DFT results

At the rev-vdW-DF2 level, an adsorbed layer of OH on Si-terminated TaSi₂(101̄2) (supercell area of 1.53 nm²) (remark: not checked against measurements; the surface itself rearranges; may be far too high, as forms that rebuild the surface were set aside) shows an adsorbate formation energy averaged over the layer, 13.8 nm⁻², with chemical potentials set by H₂O(g) and H₂(g) of -1.03 eV and an adsorbate formation energy averaged over the layer, 17.7 nm⁻², with chemical potentials set by H₂O(g) and H₂(g) of -0.91 eV. According to HSE06 on r2SCAN+rVV10 geometries, P42/nmc tetragonal ZrO₂, Gd on 6.25% of cation sites, compensating O vacancies on 1.56% of O sites (in-plane lattice fixed to the polar phase's (111) plane at +1% biaxial strain, most stable orientation of this phase, one Zr₃₀Gd₂O₆₃ special quasirandom structure) (remark: not checked against measurements; 4f levels left out) has a computed bandgap (counting any defect levels) of 5.64 eV. According to HSE06-D3//r2SCAN+rVV10, CF₃COOH adsorbate on a substrate-free MoS₂ monolayer (undissociated, 0.72 molecules/nm²) (remark: not checked against measurements) has a ΔE_ads (negative means binding) of -0.39 eV. According to r2SCAN + T-matrix and Boltzmann transport, Zn on B's site in BN in F-43m (charge +1, 2 unpaired electrons, no free-carrier scattering, 1e20 defects/cm³) (remark: this method missed its lab check on dopants that give free carriers; the defect's scattering is probably a little low; leaves out scattering by the defect's spin or reorientation; rough, as its spin state depends on the k-points; sensitive to a small gap between the defect's levels) has an average inverse relaxation time for phonon-defect scattering at 3 THz (force-constant change ΔK only) of 0.38 ns⁻¹, an average inverse relaxation time for phonon-defect scattering at 4 THz (force-constant change ΔK only) of 1.3 ns⁻¹, an average inverse relaxation time for phonon-defect scattering at 6 THz (force-constant change ΔK only) of 8.0 ns⁻¹, an average inverse relaxation time for phonon-defect scattering at 8 THz (force-constant change ΔK only) of 33 ns⁻¹, an average inverse relaxation time for phonon-defect scattering at 12 THz (force-constant change ΔK only) of 200 ns⁻¹ and an average inverse relaxation time for phonon-defect scattering at 16 THz (force-constant change ΔK only) of 140 ns⁻¹. At the PBEsol on HSE06 geometries level, V_O in zircon-type hafnium orthosilicate (charge -3, spin 1/2, about Cs symmetry, nucleus: O with 1 Si at 1.77 Å and 2 Hf at 2.09 to 2.20 Å, 3.76 Å from the atom with the most spin) (remark: the state is in doubt) shows an isotropic part of the ¹⁷O hyperfine tensor of 3.01 MHz, an electron–nuclear dipolar coupling constant T for ¹⁷O (A∥ = A_iso + 2T) of -1.27 MHz, an oxygen-17 quadrupole coupling constant (QCC) of -2.62 MHz and a ∫(ρ↑ − ρ↓) dV over the atom's Voronoi cell of 0.017 electrons. At the BEEF-vdW on rev-vdW-DF2 geometries level, an ordered monolayer of the thiol C4H10S (R-SH → RS* + ½ H2, R = butyl) on bare Co(0001) (5.44 molecules per nm², 2 per cell) (remark: not checked against measurements) shows a monolayer formation energy per molecule from the uncoated substrate and the vapor (negative values favorable) of -1.43 eV and a WF of the uncoated surface of 5.14 eV. According to r²SCAN, Br_C in 4H-carborundum (Wyckoff 2b site, 4-fold coordinated by Si, mean neighbour distance 1.88 Å) (remark: this charge state isn't settled) has a shortest Br–Si bond length, q = -1 of 2.32 angstrom and a distance of the Br atom from the lattice site, charge -1 of 0.03 angstrom. According to GGA-PBEsol, Hf₀.₅Zr₀.₅O₂:Ce (Pca2₁, Ce on 3.12% of cation sites) (zero stress, single Zr₁₆Hf₁₅CeO₆₄ SQS, single domain, axis 1 ∥ long axis, axis 3 ∥ P (fluorite reference)) (remark: not checked against measurements) has a piezo coefficient d33 of -2.5 pm/V, a piezo coefficient d31 of -2.3 pm/V, a piezo coefficient d32 of -2.4 pm/V, a piezo coefficient d15 of -2.6 pm/V, a piezo coefficient d24 of 8.6 pm/V and a d33,f (clamped film, along c) of -4.05 pm/V. At the LAK on r2SCAN geometries level, SnO₂:Bi (P42/mnm, 2.08% of Sn sites, [Bi] = 5.7×10²⁰ cm⁻³) (periodic charge-neutral doping, pristine r2SCAN lattice constants, SOC not included) (remark: not checked against measurements) shows a computed minority-spin in-gap impurity band centroid above the valence band edge of 2.07 eV, a computed lower edge of the spin-down (minority) in-gap impurity band relative to E_V of 1.77 eV, a computed top of the minority-spin in-gap impurity band relative to the VBM of 2.14 eV, an in-gap impurity band (IB) occupancy for minority spin of 0.0 %, a dopant (Bi) contribution to the spin-minority defect band in the gap of 29 % and a contribution of the atoms neighboring Bi to the minority-spin in-gap impurity band of 41 %. At the r2SCAN+rVV10 level, the reaction GeH2(g) → GeH2* (addition to dangling bonds; the Ge atom bridges the two sites) at the two atoms of the upper terrace's last dimer (bare Si and bare Si) on clean vicinal Si(001)-2×1 with rebonded SB steps (4.73 nm² supercell) (remark: this method missed its lab check on barriers; no saddle was found; the steps were kept buckled, though a level form with spins is lower in some methods) shows an energy barrier measured from the start of the path of 0.00 eV. According to LAK ΔSCF on r2SCAN geometries, an O atom (of a hydroxyl; neighbours Ga at 1.87 Å (which has 4 O), In at 2.15 Å (4 O); H at 1.007 Å; 1.01 Å from the defect) at an O vacancy holding two H (charge +2; as one H on metal and a hydroxyl; the missing O was bonded to 1 In, 1 Ga and 2 Zn; nearest metals In at 1.8 Å, Zn at 2.0 Å, Zn at 2.2 Å, Ga at 2.4 Å and Zn at 3.6 Å) in amorphous multicomponent oxide with In, Ga and Zn cations in a mole ratio of 2:1:1 (remark: a learned potential made the glass; without the cell's charged background, about 0.2 eV higher per unit of positive charge) has an O 1s core-level binding energy shift relative to the O average in the defect-free film of 2.19 eV. At the TASK on r2SCAN geometries level, bulk InP (F-43m) in which Bi substitutes for 6.25% of the P (N_Bi = 1.2×10²¹ cm⁻³) (periodically repeated neutral impurity, at the pure host's r2SCAN+rVV10 lattice constants, SOC not included) (remark: not checked against measurements) shows a doping-induced valence band edge shift (aligned at the host cores) of 0.219 eV, a VBM spectral weight of 85 %, a fraction of the valence band edge state on bismuth of 15 %, an energy shift of the bottom of the conduction band on doping, with the cores of the host atoms lined up of 0.008 eV, a fraction of spectral weight preserved at the conduction band edge of 94 % and a proportion of the CBM wavefunction residing on Bi of 1.8 %. According to r2SCAN+rVV10, HfO₂ (polar orthorhombic Pca2₁) doped with Mg on 6.25% of the cation sublattice and charge-balanced by vacancies on 3.12% of O sites (single-domain (001) epitaxial film at +2% in-plane biaxial strain, single Hf₃₀Mg₂O₆₂ SQS, 1 ∥ long axis, 3 ∥ polarization defined relative to the fluorite phase) (remark: not checked against measurements) has a stiffness coefficient C44 of 78 GPa, a stiffness coefficient C55 of 69 GPa and a stiffness coefficient C66 of 95 GPa. At the r2SCAN+rVV10 level, a free-standing HfO₂ slab (parent phase: non-polar orthorhombic Pbcn, orientation: (001), cation layers: 5) (indexing cell: 4.9 × 5.7 × 5.2 Å, adsorbates: none) (remark: not checked against measurements) shows a cation sublattice layer spacing L1–L2 (L1 at the surface, both faces averaged) of 2.568 angstrom and a cation sublattice layer spacing L2–L3 (L1 at the surface, both faces averaged) of 2.616 angstrom. According to r2SCAN-D4//ωB97X-D3(BJ), the gas-phase electron-impact dissociative ionization WH₂F + e⁻ → F⁺ + WH₂ + 2e⁻ (remark: not checked against measurements) has a thermochemical onset at 0 K of 23.38 eV. At the LDA level, polar orthorhombic (Pca21) ZrO2 with Ga on 3.12% of the cation sites and Ta on 3.12% of the cation sites (stress-free, one quasi-random Zr30GaTaO64 cell, single domain, axis 1 the long one and 3 along the polarization as counted from fluorite) (remark: not checked against measurements) shows a stiffness coefficient C44 of 82 GPa, a stiffness coefficient C55 of 89 GPa and a stiffness coefficient C66 of 124 GPa. According to harmonic transition-state theory on optB88-vdW//rev-vdW-DF2, the reaction Ir(CH2CHCH2)(CO)* → Ir(CH2CHCH2)* + CO* on Ir(211) (remark: the same calculation in rev-vdW-DF2 missed its lab check on barriers) has a decadic logarithm of the forward rate coefficient in s⁻¹ at 200 °C of 5.6, a decadic logarithm of the forward rate coefficient in s⁻¹ at 300 °C of 6.8, a decadic logarithm of the forward rate coefficient in s⁻¹ at 400 °C of 7.7 and a log₁₀(k_−1/s⁻¹), reverse step, per site with θ = 1 for each reacting adsorbate, T = 300 °C of 5.1. At the HSE06 on r2SCAN geometries level, an O atom (bonded to 3 Ga at 1.81 to 2.18 Å) in amorphous gallium-zinc oxide (5:1 Ga:Zn) (melt-quench model no. 2, without defects) (remark: such values missed their lab check; a learned potential made the glass) shows a ¹⁷O quadrupole coupling C_Q (eQV_zz/h) of -4.92 MHz. At the r2SCAN with half a core hole level, an O atom (neighbours Zn at 1.93 Å (which has 4 O), Zn at 1.94 Å (4 O), Zn at 2.01 Å (4 O), Ga at 2.02 Å (5 O)) in amorphous multicomponent oxide with In, Ga and Zn cations in a mole ratio of 1:2:1 (pristine, quenched model 4, 1 eV broadening, energies calibrated against the measured ZnO peak) (remark: not checked against measurements; a learned potential made the glass) shows an oxygen K-edge photoabsorption cross section at peak 1 of 3 of 1.12 Mb, an O K-edge XAS intensity at the top of peak 2 of 3 (as a cross section) of 1.11 Mb and an O K-edge absorption cross section at the 3rd of 3 peaks of 0.70 Mb. At the LAK on r2SCAN geometries level, an O atom (bonded to 1 In and 2 Ga at 1.86 to 2.05 Å) in amorphous multicomponent oxide with In, Ga and Zn cations in a mole ratio of 1:3:2 (melt-quench model no. 5, without defects) (remark: such values missed their lab check; a learned potential made the glass) shows a ¹⁷O quadrupole coupling C_Q (eQV_zz/h) of 4.42 MHz. At the HSE06-D3(BJ)//r2SCAN+rVV10 level, the reaction RuO4 → RuO4* (in which the surface's Si-N bond parts) on a-Si₃N₄ surface bearing 4.3 NH₂ groups and 4.3 NH groups per nm² (surface cell area 1.16 nm²) (remark: not checked against measurements; its edge-sharing tetrahedra may be unusually reactive; its electronic state is in doubt; one patch of a glass that a learned potential made; the slab has a lower form) shows a ΔE_rxn (separated reactants → adsorbed products, surface annealed) of -1.99 eV. According to GGA-PBEsol, an SnS-type monolayer of SnS (at -4% biaxial strain, relaxed from a polar start) (remark: not checked against measurements; it has no polar well) has a VB edge position relative to E_vac on the upper side of -4.416 eV and a conduction band edge with respect to the vacuum level above the slab of -3.269 eV. According to r2SCAN-D4//rev-vdW-DF2, solid W(C5H15N2Si)(NtBu)2Br (C5H15N2Si has SMILES CN(C)[N-][Si](C)(C)C) (molecular crystal, space group P21/c, 4 formula units per primitive cell, an ordered model of a disordered crystal) (remark: the same calculation in rev-vdW-DF2 missed its lab check on differences between like compounds) has a sublimation energy at 0 K without ZPE of 104.2 kJ mol⁻¹, an enthalpy of sublimation at 298 K, estimated as the static sublimation energy minus 2RT of 99.3 kJ mol⁻¹ and a dispersion component (D4) of the static energy of sublimation of 70.6 kJ mol⁻¹. According to binary-encounter-Bethe (BEB) theory on Hartree-Fock orbitals with an ωB97M-V threshold, gaseous Ir(PF3) (name: (trifluorophosphine)iridium) (remark: not checked against measurements; Hartree-Fock's electronic state may differ from DFT's) has a maximum total electron ionization cross section σ_max of 11.4 Å² and an electron impact energy at maximum σ_ion of 89 eV. According to r2SCAN+rVV10//rev-vdW-DF2, the loss of the N(CH₃)₂ ligand from Al(N(CH₃)₂)I2* to form AlI₂* and N(CH₃)₂* on the Al-terminated (110) surface of Al₃Ti (remark: this method puts whole depositions too far uphill) has a reaction energy with each species adsorbed separately of 0.20 eV. According to ωB97M-V/SMD//B3LYP-D4, the first transition state in the aqueous cleavage of the Si-N bond of Si(NH2)2(OH)-N(SiH3)2 (a cluster model of silicon nitride) by acid hydrolysis with H3O⁺ (3 further explicit waters, etchant at 1 mol/L, associative path; at this point: Si-O forms) has a bond order (Wiberg) of the Si–N linkage to the departing fragment of 0.77, a central Si atomic charge (IAO) of 1.79 e, an IAO charge on the leaving N of -1.33 e and a Wiberg bond index (WBI) for the incipient Si–O bond of 0.13. According to PBEsol + Landauer transport, Cu at the Σ3 (111)[1-10] symmetric tilt grain boundary in bcc Mo (substituting for Mo, 5.82 solute atoms per nm²) (remark: the same calculation in r2SCAN missed its lab check on pure metals' clean boundaries; may not be converged) has an added area-specific resistance vs. the undoped boundary of -0.154 fΩ m², a specific resistance of 0.618 fΩ m², an average probability of electron reflection of 43.6 % and a specific Landauer conductance (per unit area) of 0.7051 ×10¹⁵ S/m². According to ωB97M-V//ωB97X-D3(BJ), the gas-phase dissociation CoOI⁺ (rearranged) → CoO + I⁺ (remark: not checked against measurements; includes a large, rough spin-orbit shift; unsure, as CCSD(T) disagrees) has an energy change on dissociation at 0 K of 3.73 eV. At the RPBE ΔSCF on r2SCAN+rVV10 geometries level, an F atom (bonded to Si of the surface) of reacted SiF4 (split into F3Si (on Co) and F (on Si)) on bare CoSi₂(111) slab whose topmost trilayer is Si–Co–Si (adsorption density 0.91 nm⁻²) (remark: its lab check passed, but had no case like this; other products may be lower) shows a F 1s core-level binding energy (CLBE, Fermi-level reference, aligned to one measured peak) of 684.38 eV. According to transition-state theory on rev-vdW-DF2//r2SCAN+rVV10, the reaction Ru(tmm)(CO)3 → Ru(tmm)(CO)2* + CO (Ru(tmm)(CO)3 = tricarbonyl(trimethylenemethane)ruthenium) at a full inhibitor layer of trimethoxy(propyl)silane (bound by Si(nPr)(OMe)3 + H* → SiC5H13O2* + CH4O; 2.8 per nm²), less one molecule per cell, on amorphous SiO2 with 4.1 OH per nm² (1.45 nm² cell, gas at 10 Pa) (remark: not checked against measurements; an unconfirmed saddle; one patch of a glass that a learned potential made; the slab has a lower form; with estimated vibrations) has an activation energy of the reaction from the adsorbed state, from the local Arrhenius slope at 250 °C of 1.93 eV, a log10 of the surface reaction rate constant relative to the adsorbed state, k in s⁻¹, T = 250 °C of -6.6, a log10 of the back-reaction rate constant in s⁻¹ at 250 °C of 8.9 and a log10 of the reaction probability at 250 °C of -17.9. At the PBE0-D3(BJ)//ωB97X-D3(BJ) level, the H-loss channel forming Se(NCO)⁻ in DEA to gaseous SeH(NCO) (remark: not checked against measurements) shows a thermochemical onset at 0 K of 0.39 eV. At the r2SCAN+rVV10 level, the reaction Si-CH3 + H2O → Si-OH + CH4 of one molecule with one Si-CH3 bond in organosilicate glass (SiCOH) with two methyl groups to three Si (modelled as Si27C18O45H54) (at one 1.83 Å bond picked as typical, with the attacked Si bonded to 3 O and 1 C, and the leaving C to 3 H and 1 Si at angles of 108°, 111° and 113° to the bond) (remark: the glass is a bond-switching model) shows a zero-point energy correction to the pre-reaction complex energy (relative to the free gas and the empty glass) of 0.08 eV, a ZPE correction to the barrier measured from the separated reactants (free gas and empty glass) of -0.02 eV and a ZPE of products minus ZPE of reactants (free gas and empty glass as reactants, by-product removed to the gas phase) of 0.03 eV.